| crystal | space group | system | theory | result |
|---|---|---|---|---|
| gallium vanadate | P2/c | - | DFT-r2SCAN | cell volume per atom 9.7 Å3/atom |
| La8PtPd5 | I-4 | Li_{Pd} (site 1 of 2), substituted fraction x = 1/10 | DFT-PBEsol | density of states N(E) averaged over approximately EF ± 0.4 eV 1.023 states/eV per atom |
| Ba2Ag2S2Se | C2/m | (001) surface, 5.9 Å film | MACE-MPA-0+D3(BJ) (machine-learned potential) | surface energy σ 0.46 J m⁻² |
| Ga2Al4N3P3 | Cm | - | DFT-r2SCAN | a-axis lattice constant 18.15 Å; cell parameter along the b axis 3.494 Å; lattice parameter c 5.703 Å |